Q: What does HSE06 ΔSCF on r²SCAN+rVV10 geometries give for a C atom (bonded to 2 H and 2 C; one of 2 alike) of intact adsorbed butanal on hydroxylated monoclinic HfO2 (-111) facet with 2.3 terminal OH and 2.3 μ-OH groups per nm² (coverage 0.76 × 10¹⁴ cm⁻²) (remark: its lab check passed, but had no case like this; a bond of the surface opens)?
A: The C 1s BE (vs. E_vac of the adsorbate-free surface, one-point calibration to experiment) is 289.70 eV.

Q: What does RPBE ΔSCF on r²SCAN+rVV10 geometries give for a C atom (in C3H7ClSi; bonded to 2 H, C and Si) of reacted Si(nPr)Cl3 (split into C3H7ClSi (on O and Ru) and 2 × Cl (on Ru)) on Ru(0001) slab with an ordered (2×2) overlayer of O adatoms in threefold hcp positions (¼ monolayer) (coverage 0.99 × 10¹⁴ cm⁻²) (remark: its lab check passed, but had no case like this; other products may be lower)?
A: The binding energy Eb of the carbon 1s level with respect to the Fermi energy after calibration to one experimental line is 283.75 eV.

Q: What does PBEsol ΔSCF on r²SCAN+rVV10 geometries give for a C atom (bonded to 2 H, O and C) of intact adsorbed BuOH on clean Cu(111) (coverage 1.14 × 10¹⁴ cm⁻²) (remark: its lab check passed, but had no case like this)?
A: The binding energy Eb of the carbon 1s level with respect to the Fermi energy after calibration to one experimental line is 286.37 eV.

Task: estimate the HSE06 ΔSCF on r²SCAN+rVV10 geometries result for a C atom (in C9H23HfN3; bonded to 3 H and C; one of 3 alike) of the adsorbed product of the step O-Hf(NEtMe)3* + H → O-Hf(NEtMe)2(NMeCHMe)* + H2 (earlier: Hf(NEtMe)4 binds at O-H and loses NEtMe as HNEtMe) on low-cristobalite SiO2 (101) facet terminated by single silanols at 4.9/nm² (coverage 0.61 × 10¹⁴ cm⁻²) (remark: its lab check passed, but had no case like this; the product may have lower forms).
Answer: C 1s BE (vs. E_vac of the adsorbate-free surface, one-point calibration to experiment) 290.09 eV

Q: What does HSE06 ΔSCF on r²SCAN+rVV10 geometries give for a C atom (in C4H10Al; bonded to 3 H and C; one of 2 alike) of reacted AlEt3 (split into C4H10Al (on Si) and C2H5 (on Si)) on bare Si(100) slab with p(2×2) dimer buckling (coverage 0.85 × 10¹⁴ cm⁻²) (remark: its lab check passed, but had no case like this; other products may be lower)?
A: The C 1s BE (vs. E_vac of the adsorbate-free surface, one-point calibration to experiment) is 289.39 eV.

Task: estimate the PBEsol ΔSCF on r²SCAN+rVV10 geometries result for a C atom (bonded to 2 H and 2 C; C-C 1.52 Å) of intact adsorbed BuNH2 on bare Mo(110) (coverage 0.89 per nm²) (remark: its lab check passed, but had no case like this; the hole is probably overscreened in this small cell).
Answer: binding energy Eb of the carbon 1s level with respect to the Fermi energy after calibration to one experimental line 285.11 eV

Task: estimate the HSE06 ΔSCF on r²SCAN+rVV10 geometries result for a C atom (bonded to 3 H and C; 0.6 Å above the adsorbate-free surface's top heavy atom; one of 2 alike) of intact adsorbed AlEt3 on bare a-InGaZnO4 (coverage 0.86 × 10¹⁴ cm⁻²) (remark: its lab check passed, but had no case like this; one small patch, and a learned potential made the glass; at best metastable, as a reacted form is lower).
Answer: C 1s BE (vs. E_vac of the adsorbate-free surface, one-point calibration to experiment) 289.77 eV

Q: What does RPBE ΔSCF on r²SCAN+rVV10 geometries give for a C atom (bonded to 3 H and C; C-C 1.52 Å) of intact adsorbed acetylacetone (enol) on bare C54-TiSi2(001) (coverage 0.64 per nm²) (remark: its lab check passed, but had no case like this; the thin slab distorts; the surface is metastable, as it has a lower form)?
A: The binding energy Eb of the carbon 1s level with respect to the Fermi energy after calibration to one experimental line is 285.20 eV.